Computed values

According to TPSS, CrW₂ (space group C2/m) (in the VW₂ lattice) has a density of states within about 0.2 eV of the Fermi level of 0.589 states/eV per atom.
According to TM, Sc₄PSe₃ (space group Pm3̄m) ((111) plane strained biaxially by +2%, remaining dimensions unchanged) has a density of states within about 0.2 eV of the Fermi level of 0.498 states/eV per atom, an energy relative to the unstrained cell of 8.821 meV/atom and a mean in-plane stress, positive in tension of 3.778 GPa.
At the rSCAN level, TaWRu3Co3 (space group P4mm) shows a density of states within about 0.2 eV of the Fermi level of 0.782 states/eV per atom.
At the TM level, ScZrRh₂ (space group Fm3̄m) shows a density of states within about 0.2 eV of the Fermi level of 0.808 states/eV per atom and a mean Fermi velocity of 4.136 10⁵ m/s.